First-principles data

| Formula | Symmetry | Case | Theory | Remark | Result |
|---|---|---|---|---|---|
| tetragonal TiCo2Cu intermetallic | #123 | - | DFT-PBEsol | - | average volume per atom 11.3 Å³/atom |
| hexagonal Fe2Co2PtNi intermetallic | #191 | 2/2 superlattice | r²SCAN-L | - | near-Fermi-level density of states (DOS, window half-width ≈ 0.4 eV) 0.900 states/eV per atom; spin polarization near EF -33.47 %; largest local magnetic moment (spin contribution) 2.472 μB |
| MgAgP | P4/nmm | - | DFT-HSE06 | - | formation energy -0.33 eV/atom |
| Ta2NiRh | Pmm2 | 1 + 1 superlattice | MACE-MPA-0 (machine-learned potential) | - | average volume per atom 15.2 Å³/atom |
| WFeCo4 | F-43m | - | DFT-HSE06 | - | calculated electronic band gap 0.00 eV |
| SrY2Se2S2 | P2 | 2 + 2 superlattice | DFT-r2SCAN | - | electron band mass 0.46 m_e |
| orthorhombic Mg2TiGeO6 | #38 | 2/2 superlattice | DFT-r2SCAN | - | formation energy -2.71 eV/atom |
| tetragonal hafnium zirconium carbide Hf2Zr2C | #123 | 3/3 superlattice | DFT-r2SCAN | - | formation energy -0.32 eV/atom |
| cubic ZrTaV4 intermetallic | #216 | 1/1 superlattice | vdW-DF2 | - | B0 154 GPa |
| PbSnSe2 | - | sheet, two layers, parallel, Pb over Sn | DFT (LDA) | doubtful | workfunction 5.48 eV |
| orthorhombic VCrW6 intermetallic | #59 | 2/2 superlattice | SevenNet-0 (machine-learned potential) | - | average volume per atom 15.4 Å³/atom |
| NiSiGe | P4/nmm | 1 + 1 superlattice | HISS | - | calculated electronic band gap 0.00 eV |